otherwise clean Si(001)-2×1 with rebonded SB steps, reaction H* + H* → H2(g) (recombinative desorption) at the two atoms of the upper terrace's last dimer (Si-H and Si-H), 4.73 nm² cell by RPBE//r2SCAN+rVV10 (remark: not checked against measurements; other bonds change too; the steps were kept buckled, though a level form with spins is lower in some methods) => reaction energy (to the separated products) 1.62 eV, desorption energy of the gaseous product -0.01 eV
Si₂ adsorbed on RhSi(011) (MnP type, b < a < c setting) with Si termination by rev-vdW-DF2 => shortest bond from adsorbate Si to surface Rh 2.37 Å, shortest bond from adsorbate Si to surface Si 2.59 Å, Si-Si bond length within the adsorbate 2.45 Å
gaseous HfCpCl3, 10 Pa in 100 Pa N₂ by unimolecular rate theory on PBE0-D3(BJ) (remark: the same calculation in ωB97M-V missed its lab check on main-group rates) => log10 of an upper bound on the total one-step unimolecular decomposition rate in s⁻¹ (100 °C) -38.6, log10 of an upper bound on the total one-step unimolecular decomposition rate in s⁻¹ (200 °C) -26.1, log10 of an upper bound on the total one-step unimolecular decomposition rate in s⁻¹ (300 °C) -17.9, log10 of an upper bound on the total one-step unimolecular decomposition rate in s⁻¹ (400 °C) -12.3, temperature at which an upper bound on the total one-step unimolecular decomposition rate reaches 0.01 s⁻¹ 710 °C
orthorhombic Hf₀.₅Zr₀.₅O₂ capacitor with TiN(111) electrodes and an excess of 5.6 oxygen atoms per nm², added O atom (bonded to 6 Ti at 2.12 to 2.25 Å; 1.1 Å into the electrode from the electrode's outer plane that the polarization points towards) at O on N's site (1.1 Å into the electrode from the electrode's outer plane that the polarization points towards) in a stack by r2SCAN ΔSCF (remark: atoms' shifts narrowly missed their lab check; one small model of the interface; the oxide has a head-to-head domain wall) => core-level O 1s binding energy (from the Fermi level, calibrated to one measured line) 532.03 eV
4H-carborundum, point defect V_Si, 4H polytype, charge -2, spin 1, on the quasi-cubic site of Si, about Cs symmetry, nucleus: Si with 4 C at 1.83 to 1.90 Å, 1.83 Å from the atom with the most spin by HSE06 (remark: not fully relaxed) => net spin on the atom (in its Voronoi cell) 0.009 electrons, net s spin on the atom (in its PAW sphere) -0.003 electrons, net p spin on the atom (in its PAW sphere) -0.007 electrons, net d spin on the atom (in its PAW sphere) 0.011 electrons
tantalum disilicide (TaSi₂) in P6₄22, #181, (101̄0) facet, outer planes as cut: Si/Si2/Ta/Si2 at depths of 0.0/0.7/1.3/2.0 Å by RPBE//rev-vdW-DF2 (remark: not checked against measurements) => surface energy (at mid-range chemical potentials) 1.98 J/m2
the gas-phase reaction Ni(CH2CHCH2)Cp → NiHCp + CH2CCH2 by r2SCAN+rVV10//PBE0-D3(BJ) (remark: not checked against measurements) => reaction enthalpy at 298 K 296.6 kJ/mol
BN in F-43m, La on B's site, neutral, 1e20 defects/cm³ by r2SCAN + T-matrix and Boltzmann transport (remark: this method missed its lab check) => lattice thermal conductivity at 300 K (free paths limited by boundaries to 20 nm) 51.8 W/(m K), lattice thermal conductivity at 300 K (free paths limited by boundaries to 100 nm) 116 W/(m K), lattice thermal conductivity at 300 K (free paths limited by boundaries to 1000 nm) 179 W/(m K)